Simulation summary

We ran r²SCAN on Ba2CdP2 (Cmc21) and found that its non-SOC r2SCAN band gap is 1.08 eV.

When I2 Pb2 Te1 (No. 164) is calculated with r²SCAN, the non-SOC r2SCAN band gap is 1.81 eV.

When C11H12N4 (No. 2) is calculated with r²SCAN, the non-SOC r2SCAN band gap is 2.22 eV.

We ran r²SCAN on La3(TeO6)(BO3) (P63) and found that its non-SOC r2SCAN band gap is 4.32 eV.